{"compound": "Si dangling bond (backed by one Ge, one O and one Si) with P in place of the Si near the interface of SiO2 on Si0.5Ge0.5(001) strained to Si", "system": "depth in Si0.5Ge0.5 = 0.7 Å, relative to interface 2", "method": "HISS", "remark": "one site in one model; shallow levels aren't counted", "stable charge across the gap of Si0.5Ge0.5 [e]": 0.00}